Computed values

We ran GGA-PBEsol on TiGeSi (F222) (-1.5% uniaxial strain along [100]) and found that its DOS within ~0.2 eV of EF is 0.373 states/eV per atom, its strain-induced change in total energy is 3.074 meV per atom and its uniaxial stress σ (positive in tension) is -3.988 GPa.
We ran PBE0 on GaB3P4 (P-43m) and found that its theoretical lowest direct band-gap energy E_dir is 1.959 eV.
We ran GGA-PBEsol on MgSnO2 (P-6m2) (in the MgZnO2 lattice) and found that its DOS within ~0.2 eV of EF is 0.184 states/eV per atom, its average electron speed at the Fermi level is 3.980 10⁵ m/s, its elastic stiffness c11 is 214.2 GPa, its elastic stiffness c12 is 490.8 GPa, its elastic stiffness c13 is 152.2 GPa and its elastic stiffness c33 is 500.2 GPa.
Experiment gives unstrained PbSe (Fm-3m) a zone-centre TO phonon of 44 cm⁻¹ (300 K). When B1 lead monoselenide ([110] axis strained uniaxially by -0.8%) is calculated with GGA-PBEsol (remark: without LO-TO splitting), the ω_max(Γ) is 54 cm^-1.